Relaxed structures from a DFT study of B on N's site next to C on N's site in BN (P63/mmc); at the measured lattice

They can include metastable forms, forms that only their symmetry keeps from distorting, and reference structures, such as a clean host or a free molecule. Many lattices were held, and may come from another functional. Learned potentials proposed many of the starting structures, and made any amorphous part.

A supercell with the defect (85 B, 1 C and 82 N atoms, net moment 1 μB), relaxed in HSE06:
168
Lattice="-8.764 6.5056 -6.661 -8.764 6.5056 6.661 8.764 6.5056 -6.661" pbc="T T T"
B -1.395 12.325 -11.643
N -1.315 13.767 -11.633
B -6.235 9.396 -8.333
B -3.731 9.396 -8.336
B -1.228 9.396 -8.31
B 1.28 9.395 -8.267
B 3.782 9.396 -8.278
N -4.983 10.119 -8.335
N -2.479 10.119 -8.325
N 0.026 10.118 -8.289
N 2.531 10.12 -8.26
B -4.983 11.564 -8.325
B -2.479 11.564 -8.324
B 0.025 11.566 -8.305
N -6.235 12.287 -8.317
N -3.731 12.287 -8.323
N -1.227 12.287 -8.316
B -6.235 13.733 -8.315
B -3.731 13.733 -8.32
B -1.227 13.733 -8.324
N -4.983 14.456 -8.313
N -2.479 14.456 -8.323
B -4.983 15.902 -8.318
N -6.235 16.624 -8.322
B -9.912 16.297 -5.284
B -7.562 5.682 -5.079
B -9.892 14.551 -5.089
N -6.269 5.021 -4.989
N -3.767 5.064 -5.008
N -1.278 5.089 -5.001
N 1.201 5.116 -4.982
N 3.66 5.146 -4.979
N 6.079 5.211 -5.019
B -5.027 5.77 -5.016
B -2.527 5.801 -5.007
B -0.041 5.83 -4.989
B 2.43 5.863 -4.973
B 4.87 5.916 -4.971
N -7.569 7.162 -5.049
N -5.04 7.213 -5.034
N -2.53 7.244 -5.01
N -0.033 7.276 -4.988
N 2.455 7.31 -4.966
B -8.804 7.939 -5.011
B -6.308 7.909 -5.032
B -3.786 7.948 -5.021
B -1.283 7.982 -5
B 1.211 8.018 -4.979
B 6.21 8.021 -4.966
B 3.698 8.058 -4.961
N -8.786 9.398 -5.005
N -6.286 9.365 -5.017
N -3.772 9.39 -5.018
N -1.268 9.425 -5.003
N 1.232 9.462 -4.983
N 3.733 9.498 -4.973
B -7.526 10.106 -5.005
B -5.026 10.093 -5.016
B -2.521 10.128 -5.01
B -10.025 10.162 -4.997
B -0.019 10.165 -4.994
B 2.482 10.202 -4.983
N -4.999 11.538 -5.01
N -10.007 11.619 -5.005
N -7.503 11.555 -4.986
N -2.502 11.571 -5.009
N -0.002 11.607 -4.999
B -8.739 12.305 -4.982
B -6.238 12.256 -4.985
B -3.749 12.276 -5.006
B -1.254 12.311 -5.004
N -3.727 13.722 -4.996
N -1.243 13.755 -5.005
B -4.963 14.437 -4.954
B -2.489 14.466 -5.006
N -4.949 15.881 -4.959
C -8.945 17.876 -5.028
N 4.932 7.345 -4.949
N -6.2 13.694 -4.933
N -8.7 13.755 -4.949
B -7.421 14.408 -4.81
B -6.172 16.598 -4.835
N -7.342 15.822 -4.557
B -8.529 16.527 -4.534
B 0.025 2.89 -1.664
N -1.227 3.613 -1.659
N 1.277 3.613 -1.665
B -3.731 5.059 -1.65
B -1.227 5.059 -1.663
B 1.277 5.059 -1.661
N -4.983 5.782 -1.65
N -2.479 5.782 -1.665
N 0.025 5.782 -1.662
B -7.487 7.227 -1.662
B -4.983 7.228 -1.668
B -2.479 7.228 -1.679
B 0.025 7.228 -1.671
N -1.227 7.949 -1.689
N -8.739 7.95 -1.667
N -6.235 7.95 -1.67
N -3.731 7.95 -1.682
N 1.277 7.951 -1.658
B -11.243 9.396 -1.664
B -8.739 9.396 -1.667
B -6.235 9.396 -1.672
B -3.731 9.397 -1.687
B -1.227 9.396 -1.685
B 1.276 9.396 -1.671
N -12.495 10.119 -1.662
N -9.991 10.119 -1.667
N -7.487 10.119 -1.665
N -4.984 10.119 -1.678
N -2.48 10.119 -1.696
N 0.025 10.118 -1.691
B -14.999 11.564 -1.67
B -12.495 11.565 -1.669
B -9.991 11.564 -1.662
B -7.487 11.564 -1.652
B -4.983 11.564 -1.664
B -2.479 11.565 -1.68
B 0.024 11.563 -1.675
N -13.747 12.287 -1.672
N -11.243 12.287 -1.669
N -3.732 12.288 -1.667
N -1.227 12.287 -1.676
B -13.747 13.733 -1.677
B -11.243 13.733 -1.668
B -1.227 13.732 -1.665
N -14.999 14.456 -1.676
N -12.495 14.456 -1.678
N -2.479 14.456 -1.653
B -2.478 2.89 -1.65
N -3.73 3.613 -1.638
B -6.235 5.06 -1.629
N -7.487 5.782 -1.643
N -8.739 12.287 -1.649
N -6.235 12.287 -1.645
B -8.739 13.733 -1.631
B -6.234 13.732 -1.62
B -3.731 13.733 -1.648
N -9.991 14.456 -1.648
N -7.487 14.454 -1.603
N -4.983 14.456 -1.625
B -2.659 10.304 1.513
B -2.475 5.886 1.649
N -4.991 7.311 1.643
N -2.442 7.36 1.615
B -3.738 8.052 1.607
N -11.254 9.407 1.648
N -3.828 9.497 1.589
N -2.526 2.961 1.678
B -3.765 3.705 1.678
N -6.26 5.138 1.668
N -3.739 5.158 1.663
B -7.517 5.839 1.664
B -5.001 5.866 1.659
N -7.51 7.281 1.661
B -8.765 7.989 1.66
B -6.262 8.014 1.657
N -8.779 9.434 1.664
N -6.302 9.458 1.669
B -12.494 10.124 1.657
B -10.024 10.149 1.657
B -7.547 10.175 1.673
B -5.078 10.205 1.654
N -7.487 5.781 4.986
B -7.487 7.227 4.989
N -8.739 7.95 4.994
